DFT results

Within PET-MAD-S 1.6 (machine-learned potential), ordered CaSe₀.₈Te₀.₂ (I4/m, No. 87) (remark: without LO-TO splitting) is found to have a maximum zone-center phonon frequency (no LO-TO splitting) of 230 1/cm.
Within PET-OMAD-S (machine-learned potential), In₂Ag₆Au₃ (C2/m, No. 12) (remark: without LO-TO splitting) is found to have a maximum zone-center phonon frequency (no LO-TO splitting) of 155 1/cm.
PtV₄ (R-3m, No. 166) was studied in PET-MAD-S 1.6 (machine-learned potential) (remark: without LO-TO splitting), where its maximum zone-center phonon frequency (no LO-TO splitting) equals 304 1/cm.
Within SevenNet-0 (machine-learned potential), Cu₂Ca₃O₅ (Immm, No. 71) (remark: without LO-TO splitting) is found to have a maximum zone-center phonon frequency (no LO-TO splitting) of 589 1/cm.
AgLaF₄ (P4/mmm, No. 123) was studied in DFT-PBEsol (remark: without LO-TO splitting), where its maximum zone-center phonon frequency (no LO-TO splitting) equals 371 1/cm.
InIr₈ (I4/mmm, No. 139) was studied in DFT-PBEsol (remark: without LO-TO splitting), where its maximum zone-center phonon frequency (no LO-TO splitting) equals 206 1/cm.
ordered In₀.₄Al₀.₆P (C2, No. 5) was studied in MACE-MPA-0 (machine-learned potential) (remark: without LO-TO splitting), where its maximum zone-center phonon frequency (no LO-TO splitting) equals 413 1/cm.
HfRuSi (Pnma) was studied in DFT-PBEsol (remark: without LO-TO splitting), where its maximum zone-center phonon frequency (no LO-TO splitting) equals 407 1/cm.
ZnCaBa₄ (P4/mmm, No. 123) was studied in PET-OMat-S (machine-learned potential) (remark: without LO-TO splitting), where its maximum zone-center phonon frequency (no LO-TO splitting) equals 111 1/cm.
ordered Hg₀.₇₅Zn₀.₂₅S (Cm, No. 8) was studied in Stillinger-Weber (force field) (remark: without LO-TO splitting), where its maximum zone-center phonon frequency (no LO-TO splitting) equals 422 1/cm.
BaMgO2 (Pnma) was studied in rigid-ion Morse (force field) (remark: without LO-TO splitting), where its maximum zone-center phonon frequency (no LO-TO splitting) equals 694 1/cm.
Ag₆CaSr₂ (P6/mmm, No. 191) was studied in PET-OMAD-S (machine-learned potential) (remark: without LO-TO splitting), where its maximum zone-center phonon frequency (no LO-TO splitting) equals 166 1/cm.
Rb2TiCl4Br2 (I4/mmm) was studied in DFT-PBEsol (remark: without LO-TO splitting), where its maximum zone-center phonon frequency (no LO-TO splitting) equals 332 1/cm.
ZrIrP (Pnma) was studied in DFT-PBEsol (remark: without LO-TO splitting), where its maximum zone-center phonon frequency (no LO-TO splitting) equals 396 1/cm.
Within rVV10, Sn₂Ti₂TaSe₁₀ (C2/m, No. 12) (remark: without LO-TO splitting) is found to have a maximum zone-center phonon frequency (no LO-TO splitting) of 242 1/cm.
Within DFT-PBEsol, Sc₆As₅Se (C2/m, No. 12) (remark: without LO-TO splitting) is found to have a maximum zone-center phonon frequency (no LO-TO splitting) of 279 1/cm.
CuAg₉ (C2/m, No. 12) was studied in EAM (force field) (remark: without LO-TO splitting), where its maximum zone-center phonon frequency (no LO-TO splitting) equals 183 1/cm.
Within EAM (force field), W2Al5 (P4/mbm) (remark: without LO-TO splitting) is found to have a maximum zone-center phonon frequency (no LO-TO splitting) of 283 1/cm.
InAl4As3Sb2 (Imm2) was studied in PET-OMAD-S (machine-learned potential) (remark: without LO-TO splitting), where its maximum zone-center phonon frequency (no LO-TO splitting) equals 350 1/cm.
AlGaInAs₃ (P3m1, No. 156) was studied in DFT-PBEsol (remark: without LO-TO splitting), where its maximum zone-center phonon frequency (no LO-TO splitting) equals 355 1/cm.
WTa₂Si₂ (P4/mbm, No. 127) was studied in MACE-MPA-0 (machine-learned potential) (remark: without LO-TO splitting), where its maximum zone-center phonon frequency (no LO-TO splitting) equals 468 1/cm.
Within PET-MAD-S 1.6 (machine-learned potential), SnPb₄SSe₄ (R3m, No. 160) (remark: without LO-TO splitting) is found to have a maximum zone-center phonon frequency (no LO-TO splitting) of 210 1/cm.
AuNaI₃ (C2/m, No. 12) was studied in PET-MAD-S 1.6+D3(BJ) (machine-learned potential) (remark: without LO-TO splitting), where its maximum zone-center phonon frequency (no LO-TO splitting) equals 202 1/cm.
Cd4HgO5 (C2/m) was studied in DFT-PBEsol (remark: without LO-TO splitting), where its maximum zone-center phonon frequency (no LO-TO splitting) equals 400 1/cm.